DFT results

crystal & case & theory & remark & transition level above valence band of Al0.25Ga0.75N (+5/+3) [eV] \\
\hline
an N vacancy with added 2 H near the interface of Al2O3 on Al0.25Ga0.75N(0001) & 1.5 Å into the Al0.25Ga0.75N from interface 1, the Ga face, (0001), of Al0.25Ga0.75N against Al2O3 & HSE06 & one site in one model; the passivant doesn't stay bonded at the defect; the defect moves or rebonds away from this site; an unsure charge correction; its depth differs with its charge; this method missed its lab check & 1.72 \\